First-principles data

When a Heusler AlNi₂Sc(110) slab (6.3 Å thin film) is calculated with DFT-PBEsol (remark: doubtful), the near-Fermi-level density of states (DOS, window half-width ≈ 0.2 eV) is 0.686 states/eV per atom.